Computed values

* SiH2Br2(ads) on Si-terminated TiSi2(111), C54 phase: rev-vdW-DF2 (remark: some starts fell apart, so it may be short-lived) shortest Si–Ti bond length between adsorbate and surface 2.65 Å, nearest-neighbour distance from adsorbate Si to surface Si 2.75 Å, shortest H–Si bond length between adsorbate and surface 1.75 Å, shortest H–Ti bond length between adsorbate and surface 1.82 Å, largest Br-Si bond length inside the adsorbate 2.31 Å, largest Si-H bond length inside the adsorbate 1.90 Å
* slab model of the orthorhombic Pca21 ZrO2 (111) surface (free-standing, 3 cation layers), c-axis polarization, 46 Å² cell, 4 H2O added to each surface, 1 H⁺ relocated from the positively poled to the negatively poled surface: one-shot HSE06 on r2SCAN+rVV10 orbitals and geometries (remark: not checked against measurements; some molecules are loosely bound and turn easily; sensitive to the arrangement of H; the k-mesh can miss a band edge) ionisation energy EI on the P+ side 7.00 eV, IP (P⁻ surface) 6.41 eV, χ (P⁺ surface) 1.06 eV, χ (P⁻ surface) 0.47 eV, calculated band gap Eg (counting any surface states) 5.94 eV
* reaction Ru(PhEt)(chd)* → Ru(PhEt)* + chd* on Ru(0001) precovered with 1.3 PhEt per nm², 1.59 nm² cell, PhEt: ethylbenzene, chd: 1,3-cyclohexadiene: harmonic transition-state theory on r2SCAN+rVV10//rev-vdW-DF2 (remark: the same calculation in rev-vdW-DF2 missed its lab check on clean surfaces' barriers; the path may rise further; only an estimate, as no saddle converged; may be too fast, as any rise to the separated fragments isn't counted) log10 kf(200 °C) in s⁻¹ 3.2, log10 kf(300 °C) in s⁻¹ 4.8, log10 kf(400 °C) in s⁻¹ 5.9
* ligand substitution [Sn(H2O)5]²⁺ + C6H5N3 ⇄ [Sn(C6H5N3)(H2O)3]²⁺ + 2 H2O in aqueous medium, ligand, in any protonation state: benzotriazole: r2SCAN-D4/SMD//B3LYP-D4 with 12 explicit outer waters (remark: the same calculation in ωB97M-V/SMD missed its lab check; the method's mean absolute error on like measurements is 1.9 log units) log10 of the association constant at 25 °C -1.5
* atomic O adsorbed on α-quartz SiO2(0001) with 9.7 geminal silanols per nm², coverage 0.70 per nm², reacted: O2H (with OH from the surface, on Si): r2SCAN+rVV10 (remark: this method missed its lab check; other products may be lower) reactive adsorption energy relative to the gas-phase molecule (negative = exothermic) -1.57 eV
* reaction TiCl* + H* → Ti* + HCl* on Si-terminated TiSi(210) (axes b < c < a): rev-vdW-DF2 (remark: this method missed its lab check; no saddle was found on the path) ΔE_max of the proposed path vs. separately adsorbed reactants 2.47 eV
* c-[CCCH2CH2CCCH2CH]* + O* → c-[CCCH2CHCCCHCH2]* + OH* on Rh(211): optB88-vdW//rev-vdW-DF2 (remark: not checked against measurements) reaction energy for separately adsorbed reactants and products -0.15 eV
* amorphous multicomponent oxide with In, Ga and Zn cations in a mole ratio of 4:2:3, In atom (bonded to 5 O; 2.58 Å from the defect) at interstitial H (charge +1; as a hydroxyl; nearest metals In at 2.6 Å, In at 2.6 Å, In at 2.7 Å, Ga at 2.8 Å and In at 3.0 Å): HSE06 on r2SCAN geometries (remark: such values missed their lab check, which had only other elements; a learned potential made the glass) ¹¹⁵In NMR quadrupolar coupling parameter C_Q 243 MHz
* amorphous Al3O3N, reaction Al-O + H2O → Al-OH + H-O of one molecule with one Al-O bond, at one 1.79 Å bond picked as typical, with the attacked Al bonded to 2 O and 2 N, and the leaving O to 3 Al at angles of 89° and 131° to the bond, in the product: r2SCAN+rVV10 (remark: a learned potential made the glass; other bonds change too; the attacked bond doesn't fully break) d(Al–O) between the attacked and leaving atoms 2.05 Å, Al–O_mol distance at the attacked Al 1.92 Å, interatomic distance between the reacting molecule's O and the migrating H 2.61 Å, d(O_leaving–H_transferred) 0.98 Å
* amorphous Ga-Zn oxide (Ga:Zn = 1:5), Zn atom (bonded to 4 O; 3.49 Å from the defect) at an O vacancy holding one H (charge +1; as H on metal; the missing O was bonded to 1 Ga and 3 Zn; nearest metals Zn at 1.5 Å, Zn at 2.1 Å, Zn at 2.1 Å, Ga at 2.4 Å and Zn at 3.4 Å): LAK on r2SCAN geometries (remark: such values missed their lab check; a learned potential made the glass) ⁶⁷Zn NMR quadrupolar coupling parameter C_Q 26.6 MHz
* OH-terminated m-HfO2(-111) (terminal OH: 2.3 nm⁻², bridging OH: 2.3 nm⁻²), Cl atom (bonded to Si, and to Hf of the surface; Cl-Si 2.32 Å, Cl-surface Hf 2.68 Å) of intact adsorbed Si(nPr)Cl3, at a coverage of 0.76/nm²: r2SCAN ΔSCF on r2SCAN+rVV10 geometries (remark: not checked against measurements; at best metastable, as a reacted form is lower) core-level Cl 2p3/2 binding-energy shift (relative to Cl bonded to Si in gaseous Si(nPr)Cl3) -2.24 eV, initial-state part of the Cl 2p3/2 shift (relative to Cl bonded to Si in gaseous Si(nPr)Cl3) -0.76 eV, final-state (screening) part of the Cl 2p3/2 shift (relative to Cl bonded to Si in gaseous Si(nPr)Cl3) -1.48 eV
* elementary step MoOF* + * → MoO* + F* on Mo(111): optB88-vdW//rev-vdW-DF2 (remark: the same calculation in rev-vdW-DF2 missed its lab check) forward barrier Ea,fwd, referenced to the adsorbed reactant 0.40 eV
* reactant complex of the gas-phase ligand exchange Pt(MeCp)(CH3)3 + BCl3 → Pt(MeCp)(CH3)2Cl + BCl2CH3, total electron spin 0: PW6B95-D3(BJ)//ωB97X-D3(BJ) (remark: not checked against measurements) enthalpy relative to the separated reactants at 298 K -47.1 kJ/mol
* bare Cu(111) surface, (cyclopentadienyl)tris(dimethylamido)hafnium adsorbed on a full inhibitor layer of methanethiol (bound by MeSH → CH3S* + ½ H2; 6.1 per nm²), less one molecule per cell,, lateral cell area: 1.48 nm²: rev-vdW-DF2//r2SCAN+rVV10 (remark: not checked against measurements) adsorption energy for molecular (undissociated) adsorption, negative if favorable -0.77 eV
* A15 Nb3Si, r²SCAN geometry: r²SCAN (remark: the lattice has imaginary phonons at 295 K in one or more functionals) ρ₀ × λ, isotropic constant electron mean free path 9.36 ×10⁻¹⁶ Ω m²
* α-Al2O3 (space group R-3c), Cr on Al's site: r²SCAN distance between Cr and its nearest neighbor O in the +3 charge state 1.72 Å, off-centre displacement of the Cr atom at charge +3 0.01 Å, distance between Cr and its nearest neighbor O in the 0 charge state 1.94 Å, off-centre displacement of the Cr atom at charge 0 0.03 Å, distance between Cr and its nearest neighbor O in the -1 charge state 1.97 Å, off-centre displacement of the Cr atom at charge -1 0.09 Å
* isolated system of one neutral selenium atom and one neutral strontium atom, lowest state found, impact parameter b = 0, vs. Ecm: scalar-relativistic r2SCAN (remark: not checked against measurements) distance of closest approach r0 at E = 1000 eV 0.620 Å, distance of closest approach r0 at E = 3000 eV 0.4376 Å
* HfZrO4 (space group Pc), C on O's site next to interstitial H, polar orthorhombic phase, Hf and Zr in alternate (001) planes, charge -1, at a 4-fold site of O, C1 symmetry, local vibrational mode: the 3rd highest of 3: PBEsol at r2SCAN's lattice (remark: its lab check passed, but had no case like this; may lie within the host's longitudinal optical band) mode frequency (harmonic) 767 cm^-1
* Σ13 (510)[001] symmetric tilt grain boundary in C11b MoSi2: r²SCAN nearest-neighbor Mo-Mo distance (shortest) 3.02 Å, closest Mo-Si approach 2.43 Å, nearest-neighbor Si-Si distance (shortest) 2.45 Å
* antiparallel-stacked PtS2 bilayer (interlayer sliding, AbC AcB → AbC BaC), anion sites in capitals, lowest plane first, at a biaxial strain of -2%: r2SCAN+rVV10 (remark: not checked against measurements) lattice constant (fixed at the monolayer value under this strain) 3.457 Å, electrostatic potential step change (top − bottom, in vacuum) -176.0 mV, 2D switchable OOP polarization (half the absolute change in dipole moment per area) 0.779 pC/m, binding energy per area between adjacent layers 19.38 meV/Å², activation energy for interlayer sliding 19.35 meV per unit cell, area-normalized sliding barrier 1.870 meV/Å²
* the coincidence interface of Cu(111) with Ta-terminated trigonal Ta2N(0001), matched at 13:9 surface cells, rotated by 13.9°, Ta2N strained by -1.2% and -1.2%: GGA-PBEsol (remark: not checked against measurements; an idealized interface) work of separation for cohesive failure in the Cu, leaving its interfacial layer bonded to the other side 3.04 J m⁻²
* Si-Si scission by F⁻(aq) (Si model cluster: Si(OH)F2-SiH3), with 3 extra explicit water molecules and 1 M etchant, via an associative route: B3LYP-D4/C-PCM (remark: this method missed its lab check) free energy difference at 25 °C between the two points that fix the ωB97M-V barrier (upper minus lower) 87.5 kJ/mol
* wurtzite Al0.750Sc0.250N, 180° domain wall, (11-20) wall plane, armchair IDB, one random alloy configuration, 240 sites: r2SCAN+rVV10 (remark: not checked against measurements) domain-wall energy 250 mJ/m², mean barrier for sideways motion of the flat domain wall by one step 197 mJ/m²
* interstitial Cl in amorphous In-Zn-O with an In/Zn atomic ratio of 1/2, at a site where it rests at charge -1 as a chloride ion, with Cl bonded to In at 2.64 Å, Zn at 2.82 Å, In at 2.89 Å, Fermi level at the conduction band minimum, against ½Cl2: HISS (remark: a learned potential made the glass; not checked against measurements; one site in one model) formation energy in charge state -1 -1.21 eV
* homogeneous gas-phase protolytic reaction between Al(CH3)2Cl and HI producing Al(CH3)2I and HCl: transition-state theory with Eckart tunneling on PBE0-D3(BJ)//ωB97X-D3(BJ) (remark: the same calculation in ωB97M-V missed its lab check on rates) log₁₀ of the second-order rate constant (cm³ molecule⁻¹ s⁻¹) in the infinite-pressure limit at 100 °C -11.6, log₁₀ of the second-order rate constant (cm³ molecule⁻¹ s⁻¹) in the infinite-pressure limit at 200 °C -11.9, log₁₀ of the second-order rate constant (cm³ molecule⁻¹ s⁻¹) in the infinite-pressure limit at 300 °C -12.1, log₁₀ of the second-order rate constant (cm³ molecule⁻¹ s⁻¹) in the infinite-pressure limit at 400 °C -12.2
* ZnInGaO4 (space group R3m, #160), W substituting for Zn (W_Zn), ordered host, 1×10²⁰ defects per cm³ in charge state +4, excluding free-carrier scattering: PBEsol (partly with r2SCAN force constants) + T-matrix and Boltzmann transport (remark: the same calculation in r2SCAN missed its lab check on dopants that give free carriers; the defect's scattering is probably a little low; the real, disordered material conducts heat much less well) lattice thermal conductivity perpendicular to the c axis at 300 K 15.2 W/(m·K), lattice contribution to the thermal conductivity in the c direction at 300 K 12.5 W/(m·K)
* β-ZrF4(-111) surface, reaction Zr(CH3)* + F* + CH4(g) → Zr(CH3)2* + HF(g) at a top Zr atom (originally bonded to 6 F), lateral cell area of 1.80 nm²: RPBE//r2SCAN+rVV10 (remark: not checked against measurements) ΔE_uptake of the ligand 2.86 eV
* third transition state in the aqueous cleavage of the Si-O bond of Si(NHSiH3)(OSiH3)(OH)-OSiH3 (a cluster model of silicon oxynitride) by water, 3 further explicit waters, in pure water, associative path; at this point: H transfer: B3LYP-D4/C-PCM distance between the central Si and the leaving O 1.876 Å, unsigned wavenumber of the imaginary mode 589 cm^-1
* gas-phase reaction Rh(iPr-amd)3 + NH3 → Rh(NH2)(iPr-amd)2 + HiPr-amd, iPr-amd: N,N'-diisopropylacetamidinato: transition-state theory on ωB97M(2)//PBE0-D3(BJ) (remark: not checked against measurements; the saddle lies below the separated products; the barrier from the reactants' complex may be much higher) log10(k′/s⁻¹), with k′ the pseudo-first-order rate constant at 100 Pa co-reactant and 200 °C -4.2, log10(k′/s⁻¹), with k′ the pseudo-first-order rate constant at 100 Pa co-reactant and 300 °C -1.5, log10(k′/s⁻¹), with k′ the pseudo-first-order rate constant at 100 Pa co-reactant and 400 °C 0.4
* cubic SrTiO3 (space group Pm-3m), F on O's site, with the pure elements as reservoirs: HSE (remark: not checked against measurements) defect formation energy at mid-gap -2.17 eV, stable charge state q at midgap EF 1 e, defect formation energy ΔHD,q (q = +1, EF = EV) -3.83 eV
* gaseous IrCp(C2H4)(CO)⁻, doublet, anion of: carbonyl(cyclopentadienyl)(ethylene)iridium: ωB97X-D3(BJ) (remark: the ion is at best metastable) Hirshfeld spin population on the ethylene ligand 0.01, Hirshfeld spin density on the CO ligand 0.58
* wurtzite AlN (space group P63mc), In on Al's site, neutral, 1e20 defects/cm³, 300 K, relaxation-time approximation: PBEsol (partly with r2SCAN force constants) + T-matrix and Boltzmann transport (remark: the same calculation in r2SCAN missed its lab check) phonon frequency f_50 at 50% of the accumulated κph 6.4 THz, phonon mean-free-path threshold below which 50% of heat conduction occurs 58 nm